DFT results

SrSn8 [I4/mmm] by DFT (r2SCAN) => formation energy from the elements 0.01 eV/atom